Computed values

Y-Ni-Ir compound Y2Ni2Ir (C2/c) by r²SCAN => average volume per atom 17.9 Å³/atom
TmAgP2Se6 (P-31c) by r2SCAN+rVV10 => m*_DOS (electrons) 4.0 m_e, effective DOS N_c (T = 300 K) 2e+20 per cm³, energy separation between the two lowest conduction bands 0.00 eV, hole mass 1.7 m_e, effective hole mass for density of states calculations 5.0 m_e, effective valence band density of states (300 K) 2.8e+20 per cm³
Ba-Ni-Bi compound BaNi2Bi2 (C2/m) by r²SCAN => average volume per atom 24.7 Å³/atom
YbZn2P2O8 (P-1) by r²SCAN => magnetic moment per atom 0.01 Bohr magnetons per atom
Mg-Al compound Mg2Al17 (R-3m) by r²SCAN => CIELAB lightness L* 95, a* value 0.00, colour coordinate b* 0.00, chroma C* 0.00
strontium gallium fluoride SrGaF6 (R-3m) by r²SCAN => magnetic moment per atom 0.12 Bohr magnetons per atom
Sr2K2TeO6 (C2/m) by r2SCAN shifted to the HSE06 gap => direct absorption onset at α = 1 μm⁻¹ 4.74 eV, calculated E_onset − E_g 0.74 eV, direct absorption onset at α = 10 μm⁻¹ 5.26 eV, optical absorption coefficient for vertical transitions at a wavelength of 589 nm 0.00 per μm, ideal solar conversion efficiency of a 0.5 micron thick PV cell without phonon-assisted absorption 0.0 %
scandium zirconium tantalum nitride Sc3Zr3TaN8 (R-3m) by r²SCAN => λ_dip (reflectance) 670 nm, reflectivity at the bottom of the spectral dip 4 %
V-Au-Sn compound V6AuSn (Pm-3) by r²SCAN => 5p orbital population per Sn atom (occupied states) 3.3, Sn 5p-band center vs. E_F (occupied states) -3.47 eV
ZrNiAl (P-62c) by r²SCAN => rigidity modulus 75.3 GPa, Young's modulus 193 GPa, Poisson's ratio ν 0.28, density ρ 6.18 g/cc, B 148 GPa, A_U 1.0
Ti-Nb-Ni compound Ti3NbNi12 (P4/mmm) by r²SCAN => average Bader volume of Ti 8.8 Å^3, average Bader volume of Nb 12.2 Å^3, average Bader volume of Ni 12.2 Å^3
Sc-Nb-In compound Sc6NbIn5 (Cmmm) by r²SCAN => worst-axis ρ_0λ 29.4 ×10⁻¹⁶ Ω m²
bismuth niobium oxide BiNbO4 (I41/a) by r²SCAN (remark: elastically unstable) => density ρ 7.56 g/cc [observed: BiNbO4 (phase not stated): density = 7.297 g/cm³ (from XRD lattice parameters)]
rubidium osmium oxide RbOsO3 (P63/mmc) by r²SCAN => enthalpy of formation -1.40 eV per atom
strontium palladium germanide Sr4Pd3Ge (Pmm2) by r²SCAN => Sr 4d PDOS at E_F (states/eV/Sr atom) 0.34, Pd 4d PDOS at E_F (states/eV/Pd atom) 0.16, Ge 4s PDOS at E_F (states/eV/Ge atom) 0.012, Ge 4p PDOS at E_F (states/eV/Ge atom) 1.11
K4O6 (Cc) by r²SCAN => magnetic moment per atom 0.10 Bohr magnetons per atom
InAsO4 (Cmcm) by r2SCAN with spin–orbit coupling => SOC-induced valence-band spin splitting 0.00 meV, linear spin-splitting coefficient for holes 0.00 eV Å, conduction-band spin splitting Δ_c 0.00 meV, CB spin-splitting coefficient α 0.00 eV Å
Sr-Ag-Sn compound Sr3Ag2Sn2 (Pbcm) by r²SCAN => calculated E_g (with SOC) 0.00 eV
Lu2TiO5 (C2/c) by r²SCAN => hole mass along an axis tilted 19° from [101] 2.2 m_e, hole eff. mass (b direction) 4.9 m_e, hole mass along an axis tilted 7° from [10−1] 5.1 m_e
La3NiPd2Sn3 (P-62m) by r²SCAN => ħω_p 1.99 eV, root mean square (RMS) electron velocity on the Fermi surface 3.98 ×10⁵ m/s, ρ_0 × λ 50.1 ×10⁻¹⁶ Ω m², ω_p,min 1.56 eV, largest principal value of ω_p 2.66 eV, resistivity–mean free path product along the best axis 28.0 ×10⁻¹⁶ Ω m²
Sc-Hf-Fe-Co compound ScHfFeCo (F-43m) by r²SCAN => mean Bader effective charge Q_B of Sc 1.44 e, mean Bader effective charge Q_B of Hf 1.19 e, mean Bader effective charge Q_B of Fe -1.29 e, mean Bader effective charge Q_B of Co -1.35 e
rubidium nickel cobalt sulfide Rb2NiCo2S4 (Fmmm) by r²SCAN => effective mass of electrons along the crystallographic b axis 5.0 m_e, effective mass of electrons along the crystallographic a axis 5.4 m_e, electron m* (∥ c) 17 m_e
FeCu4BiPbS6 (Pmc21) by r²SCAN => elastic constant C44 21.0 GPa, elastic constant C55 20.2 GPa, elastic constant C66 37.4 GPa
C14 Fe2W by r²SCAN => worst-axis ρ_0λ 16.5 ×10⁻¹⁶ Ω m², current spin polarisation P -7 %
KIO3 (R3c) by r²SCAN => mean Bader effective charge Q_B of K 0.89 e, mean Bader effective charge Q_B of I 2.67 e, mean Bader effective charge Q_B of O -1.19 e
OsCsH2Br8 (P-1) by r2SCAN+rVV10 => energy above the hull (EAH) 4 meV/atom, atomization energy per atom 2.72 eV per atom, density ρ 4.76 g/cc, energy of formation including the spin-orbit interaction -0.564 eV per atom
CaMn(BO3)2 (R-3) by r2SCAN+U => bulk modulus K 137 GPa
CdI2-type NiO2 by r2SCAN+U+rVV10 => bulk modulus divided by modulus of rigidity 1.57, longitudinal wave velocity 5.50 km/s, shear sound velocity 3.23 km/s, average sound velocity 3.58 km/s, Debye temperature 501 K, κ_L,min 1.5 W/mK
SrSi7N10 (Pc) by r²SCAN => principal component of the electric field gradient at the strontium site -5.25 ×10²¹ V/m², Sr quadrupolar asymmetry parameter η_Q 0.37, absolute value of the nuclear quadrupole coupling constant of strontium 38.7 MHz, highest zero-field quadrupole resonance frequency of the Sr nuclei 6.38 MHz
palladium tantalum fluoride PdTaF6 (I4/mmm) by HSE06 => calculated electronic band gap 2.97 eV
samarium zinc germanide Sm2Zn6Ge3 (P-62m) by r²SCAN => interband part of Im ε(ω) at a photon energy of 0.5 eV 7.1, interband part of Im ε(ω) at a photon energy of 0.75 eV 13, interband part of Im ε(ω) at a photon energy of 1 eV 22, interband part of Im ε(ω) at a photon energy of 1.25 eV 22, interband part of Im ε(ω) at a photon energy of 1.5 eV 26, interband part of Im ε(ω) at a photon energy of 2 eV 40
C15H16O5 (P-1) by r2SCAN+rVV10 shifted to the HSE06 gap => index of refraction at 589 nm for light polarized 25° from the c-axis 1.58, principal refractive index at 589 nm (41° from a) 1.82, index of refraction at 27° to the b-axis for a wavelength of 589 nm 1.93